Computed values

[DFT-r2SCAN] zircon-type TbAsO4, (100) face (remark: 4f levels left out): ionization energy = 7.77 eV
[r²SCAN+rVV10] Mg3SeS2 (space group #9), (010) face: ionization energy = 6.58 eV
[DFT-r2SCAN] ThCu2Ba2S5 (space group #12), (10-1) face: ionization energy = 4.94 eV
[r²SCAN+rVV10] BeZn3Te4 (space group #121), (102) face: ionization energy = 5.45 eV
[r²SCAN+rVV10] Cd2HgCaSe4 (space group #121), (102) face: ionization energy = 5.84 eV
[DFT-r2SCAN] BiCaKCl6 (space group #4), (001) face: ionization energy = 7.95 eV
[DFT-r2SCAN] NaC10NF14 (space group #2), (001) face: ionization energy = 6.32 eV
[DFT-r2SCAN] pyrochlore Mn2Y2O7, (211) face: ionization energy = 5.09 eV
[DFT-r2SCAN] AlCa3As3 (space group #62), (100) face: ionization energy = 3.53 eV
[DFT-r2SCAN] HfMgO3 (space group #148), (0001) face: ionization energy = 6.05 eV
[DFT-r2SCAN] CaAlTaO5 (space group C2/c), (110) surface: ionization energy = 6.55 eV
[r²SCAN+rVV10] ilmenite-type LiAsO3 (space group R-3), (0001) surface: ionization energy = 6.71 eV